DFT results

Calculations on the (001) facet of Ca₂Sb₂S₅ [P2₁/c] (terminated by Sb over S, Sb and S, from the bulk band edges) with r2SCAN+rVV10 yield an E_vac − E_VBM of 5.4 eV. With HSE06, we obtain for the (001) facet of suredaite (PbSnS₃) (terminated by S over Pb, from the bulk band edges) an E_vac − E_VBM of 5.8 eV. Calculations on the (011) surface of Ba6As2PN [P21/c] (ending in half a plane of Ba over Ba, from the bulk band edges) with r2SCAN+rVV10 yield an E_vac − E_VBM of 2.7 eV. Calculations on the (10-11) surface of Sr6Ni5O15 [R32] (ending in O over O and SrNi, from the bulk band edges) with r2SCAN+U yield an E_vac − E_VBM of 4.8 eV. Calculations on the (110) facet of rocksalt BaTe (terminated by a half layer of BaTe over BaTe, from the bulk band edges) with r2SCAN+rVV10 yield an E_vac − E_VBM of 4.6 eV. When BaTe (cubic, Fm-3m) is measured, the ionisation energy is 4.8 eV (298 K, photoelectric threshold). Calculations on the (210) facet of BaAl₂Te₄ [P4/nbm] (terminated by BaTe (out of BaAl₂Te₂) over Te, Al₂Te (out of BaAl₂Te₂) and Te, from the bulk band edges) with r2SCAN+rVV10 yield an E_vac − E_VBM of 4.5 eV. With HSE06, we obtain for the (111) surface of ThO2 [Fm-3m] (ending in O over Th, from the bulk band edges) an E_vac − E_VBM of 7.0 eV. With HSE06, we obtain for the (001) facet of CaSi(PO₄)₂ [C2/m] (terminated by a half layer of Ca over O, from the bulk band edges) an E_vac − E_VBM of 5.9 eV. With r²SCAN, we obtain for the (001) facet of Sr₃Si₄P₆ [P2₁/m] (terminated by 2 P over Sr, from the bulk band edges) an E_vac − E_VBM of 4.7 eV. With r²SCAN, we obtain for the (11-20) surface of Ca3MoO6 [R-3] (ending in O (out of CaO2) over 2 Ca, from the bulk band edges) an E_vac − E_VBM of 5.1 eV. Calculations on the (001) facet of Pb₂UTeO₈ [P2₁/c] (terminated by O over Pb, from the bulk band edges) with HSE06 yield an E_vac − E_VBM of 6.6 eV. Calculations on the (110) facet of Ba₅CrN₅ [C2/m] (terminated by N over Ba and Ba, from the bulk band edges) with r2SCAN+rVV10 yield an E_vac − E_VBM of 2.3 eV. With HSE06, we obtain for the (100) facet of Ag₂CdGeTe₂Se₂ [C2] (terminated by a half layer of Ag over Te, from the bulk band edges) an E_vac − E_VBM of 5.2 eV. With HSE06, we obtain for the (010) facet of Sn₂Nb₂O₇ [C2/m] (terminated by Sn over 2 O, from the bulk band edges) an E_vac − E_VBM of 5.6 eV. With r2SCAN+U, we obtain for the (10-14) surface of CrMoF6 [R-3] (ending in F over F and CrMoF2, from the bulk band edges) an E_vac − E_VBM of 7.2 eV. With HSE06, we obtain for the (100) surface of Ag2S2O7 [P-1] (ending in O over O, O and 2 Ag, from the bulk band edges) an E_vac − E_VBM of 7.9 eV. With HSE06, we obtain for the (111) facet of pyrite PtP₂ (terminated by 3 P over P, from the bulk band edges) an E_vac − E_VBM of 5.9 eV. With HSE06, we obtain for the (110) surface of CsGaTe2 [C2/c] (ending in 2 Te over Ga, from the bulk band edges) an E_vac − E_VBM of 5.0 eV. Calculations on the (101̄4) facet of MgMn(CO₃)₂ [R3̄] (terminated by O over O and MgMnC₂O₂, from the bulk band edges) with r2SCAN+U yield an E_vac − E_VBM of 6.5 eV. Calculations on the (1̄21) facet of Li₄TeO₅ [P1̄] (terminated by 0.5 O (out of Li₄TeO₅) over Li₄TeO₄.₅ (out of Li₄TeO₅) and Li₄TeO₅, from the bulk band edges) with HSE06 yield an E_vac − E_VBM of 8.5 eV. With HSE06, we obtain for the (210) facet of rocksalt CsF (terminated by a half layer of CsF over CsF, from the bulk band edges) an E_vac − E_VBM of 6.7 eV. With r²SCAN, we obtain for the (001) facet of CdSb-type ZnAs (terminated by Zn over As, from the bulk band edges) an E_vac − E_VBM of 4.7 eV. With HSE06, we obtain for the (001) surface of C4H7N8NaO3 [P-1] (ending in O over NaH, from the bulk band edges) an E_vac − E_VBM of 7.3 eV. Calculations on the (100) facet of Bi₆MgNb₃O₁₈ [P1] (terminated by O over Bi, from the bulk band edges) with r²SCAN yield an E_vac − E_VBM of 6.3 eV.